Calculated properties

Q: What does DFT (r2SCAN) give for β-NaFeO2-type CdGeN<sub>2</sub>?
A: The D<sub>calc</sub> is 6.74 g/cm3, the ΔE vs. competing phases is -7 meV/atom and the cohesion energy is 3.74 eV per atom.

Q: What does DFT (r2SCAN) give for Ge<sub>2</sub>SiTeTh<sub>2</sub> in Cmm2?
A: The D<sub>calc</sub> is 8.55 g/cm3, the ΔE vs. competing phases is 12 meV/atom, the cohesion energy is 5.31 eV per atom and the N(E<sub>F</sub>) is 0.29 per eV per atom.

Q: What does DFT (r2SCAN) give for Al<sub>3</sub>CoNb<sub>2</sub> in Cmcm?
A: The D<sub>calc</sub> is 6.08 g/cm3, the ΔE vs. competing phases is 7 meV/atom, the cohesion energy is 5.19 eV per atom and the N(E<sub>F</sub>) is 0.63 per eV per atom.

Task: estimate the DFT (r2SCAN) result for Nb<sub>3</sub>S<sub>4</sub>SiTi in I4/mcm.
Answer: D<sub>calc</sub> 2.89 g/cm3, ΔE vs. competing phases 208 meV/atom, cohesion energy 5.58 eV per atom and N(E<sub>F</sub>) 0.55 per eV per atom

In the lab, Cu2S4SiZn (Pmn21) shows a density of 3.97 g/cm³ (orthorhombic wurtz-stannite, calculated from X-ray cell).
Task: estimate the DFT (r2SCAN) result for wurtz-stannite Cu<sub>2</sub>S<sub>4</sub>SiZn.
Answer: D<sub>calc</sub> 4.04 g/cm3, ΔE vs. competing phases -15 meV/atom and cohesion energy 3.90 eV per atom

Task: estimate the DFT (r2SCAN) result for As<sub>16</sub>Ru<sub>15</sub>Sr<sub>8</sub> in P-4m2.
Answer: D<sub>calc</sub> 7.21 g/cm3, ΔE vs. competing phases 16 meV/atom, cohesion energy 4.73 eV per atom and N(E<sub>F</sub>) 0.38 per eV per atom

Q: What does DFT-PBEsol give for Cu<sub>2</sub>NiSr<sub>3</sub> in Cmcm?
A: The D<sub>calc</sub> is 4.75 g/cm3, the ΔE vs. competing phases is 55 meV/atom and the N(E<sub>F</sub>) is 0.52 per eV per atom.

Task: estimate the DFT (LDA) result for NaSc7HfTiN10 in R3m.
Answer: D<sub>calc</sub> 5.32 g/cm3, ΔE vs. competing phases 45 meV/atom and N(E<sub>F</sub>) 0.04 per eV per atom

Task: estimate the DFT (r2SCAN) result for AlIr<sub>2</sub>Zn in Fm-3m.
Answer: D<sub>calc</sub> 14.73 g/cm3, ΔE vs. competing phases 8 meV/atom, cohesion energy 5.50 eV per atom and N(E<sub>F</sub>) 0.22 per eV per atom

Measurements on K2SnTe5 (I4/mcm) find a density of 5.08 g/cm³ (tetragonal, direct density measurement).
Task: estimate the r²SCAN+rVV10 result for K<sub>2</sub>SnTe<sub>5</sub> in I4/mcm.
Answer: D<sub>calc</sub> 5.03 g/cm3, ΔE vs. competing phases -20 meV/atom and cohesion energy 2.88 eV per atom

Experimentally, Mn5O8 (C2/m) has a density of 4.85 g/cm³ (monoclinic, 293 K).
Task: estimate the DFT (r2SCAN) result for Mn<sub>5</sub>O<sub>8</sub> in C2/m.
Answer: D<sub>calc</sub> 5.00 g/cm3, ΔE vs. competing phases -9 meV/atom and cohesion energy 5.06 eV per atom

Task: estimate the DFT (r2SCAN) result for Cu<sub>2</sub>Mo<sub>3</sub>Se<sub>4</sub> in P-1.
Answer: D<sub>calc</sub> 6.87 g/cm3, ΔE vs. competing phases 36 meV/atom, cohesion energy 4.33 eV per atom and N(E<sub>F</sub>) 0.41 per eV per atom

As measured, Mg3Si4O10(OH)2 (P-1) has a density of 2.7 g/cm³ (talc, specific gravity).
Q: What does DFT (r2SCAN) give for Mg3Si4O10(OH)2 in P-1?
A: The D<sub>calc</sub> is 2.76 g/cm3, the ΔE vs. competing phases is -18 meV/atom and the cohesion energy is 5.76 eV per atom.

Task: estimate the r²SCAN+rVV10 result for NaScTe<sub>2</sub> in R-3m.
Answer: D<sub>calc</sub> 4.72 g/cm3, ΔE vs. competing phases -95 meV/atom and cohesion energy 4.00 eV per atom

Task: estimate the DFT (r2SCAN) result for RbLaO2 in R-3m.
Answer: D<sub>calc</sub> 5.38 g/cm3, ΔE vs. competing phases -102 meV/atom and cohesion energy 5.42 eV per atom

Q: What does DFT (r2SCAN) give for CoGa<sub>2</sub>Nb<sub>9</sub>O<sub>48</sub>Sc<sub>9</sub>Ta<sub>3</sub> in P2?
A: The D<sub>calc</sub> is 5.60 g/cm3, the ΔE vs. competing phases is 15 meV/atom and the cohesion energy is 6.83 eV per atom.

Task: estimate the r²SCAN+rVV10 result for Ag<sub>5</sub>F<sub>13</sub>Hf<sub>2</sub> in P1.
Answer: D<sub>calc</sub> 7.12 g/cm3, ΔE vs. competing phases 40 meV/atom and cohesion energy 4.67 eV per atom

Q: What does DFT-PBEsol give for Si<sub>2</sub>Ti<sub>2</sub>V in P4/mbm?
A: The D<sub>calc</sub> is 4.75 g/cm3, the ΔE vs. competing phases is 54 meV/atom and the N(E<sub>F</sub>) is 0.51 per eV per atom.

Task: estimate the r²SCAN+rVV10 result for S<sub>2</sub>ScTl in R-3m.
Answer: D<sub>calc</sub> 5.69 g/cm3, ΔE vs. competing phases -27 meV/atom and cohesion energy 4.78 eV per atom

Task: estimate the DFT (r2SCAN) result for B<sub>2</sub>F<sub>8</sub>Mg in I4/m.
Answer: D<sub>calc</sub> 2.03 g/cm3, ΔE vs. competing phases 10 meV/atom and cohesion energy 5.20 eV per atom

Task: estimate the DFT (r2SCAN) result for AgCuO<sub>2</sub> in P6<sub>3</sub>/mmc (treated as non-magnetic).
Answer: D<sub>calc</sub> 7.19 g/cm3, cohesion energy 3.53 eV per atom and N(E<sub>F</sub>) 0.819 per eV per atom

Task: estimate the DFT (r2SCAN) result for CdLi<sub>2</sub>Se<sub>4</sub>Si in P-42<sub>1</sub>m.
Answer: D<sub>calc</sub> 3.99 g/cm3, ΔE vs. competing phases 29 meV/atom and cohesion energy 3.32 eV per atom

Task: estimate the DFT (r2SCAN) result for ordered Ga<sub>0.75</sub>Al<sub>0.25</sub>N in Pm.
Answer: D<sub>calc</sub> 5.45 g/cm3, ΔE vs. competing phases 4 meV/atom and cohesion energy 4.80 eV per atom

Task: estimate the DFT (r2SCAN) result for CdCu<sub>2</sub>HfS<sub>4</sub> in I-4.
Answer: D<sub>calc</sub> 5.39 g/cm3, ΔE vs. competing phases 72 meV/atom and cohesion energy 4.28 eV per atom